Compound, Symmetry, System, Functional, Remark, Result
NaInP2Se3S3, P1, at the lattice parameters of NaAlP2Se3S3, HSE06+D3, -, mean nearest-neighbor separation 2.196 Å; mean bond length between the In site and its 6 nearest neighbours 2.684 Å
YTlSSe, P-6m2, "-3.6% uniaxial strain along [0001], other dimensions held", GGA-PBEsol, -, theoretical band-gap energy 1.0 eV
ordered Mg0.25Cd0.75Te, I-42m, -, GGA-PBEsol, -, bulk modulus K 40 GPa
Nb5Al, Cmmm, -, GGA-PBEsol, without LO-TO splitting, ω_max(Γ) 319 cm-1
Nb2Os3Sn2, R3m, -, mBEEF, -, volume 17 A^3/atom
Mo2Pt3Ag3, Amm2, -, MACE-MPA-0 (machine-learned potential), -, bulk modulus K 136 GPa
ordered PbS0.4Se0.6, Immm, -, LDA, doubtful: the gap is so narrow that the bands may be inverted, directionally averaged hole effective mass (harmonic mean) 0.105 m₀
Zn3Al5, R-3m, -, MACE-MPA-0 (machine-learned potential), -, lowest q = 0 optical phonon frequency ν_opt (minus sign if imaginary) 66.21 cm-1
IrAgCu2, P4/mmm, under 10 GPa pressure, r²SCAN, -, density of electronic states g(E) within roughly 0.2 eV on either side of the Fermi level 0.832 states/eV per atom; average Fermi velocity 3.742 10⁵ m/s
NbTiB4, P6/mmm, -, r2SCAN+rVV10, -, ρλ figure of merit for c-axis transport 8.867 10⁻¹⁶ Ω m²
Ta2W2Ru, I4/mmm, -, HSE06, without LO-TO splitting, ω_max(Γ) 220 cm-1
Zr2TiGa, P4/mmm, at the lattice parameters of Zr2TiSn, GGA-PBEsol, -, theoretical band-gap energy 0.0 eV